Computed values

* Mn solute at the Σ5(310)[001] STGB in bcc Mo, one impurity atom per 0.78 nm²: PBEsol (remark: only its sign in r2SCAN was checked against measurements) effect of solute on work of separation, per solute atom, Rice-Wang (positive = cohesion-enhancing, negative = embrittling), ground-state solute site on either fracture surface -0.46 eV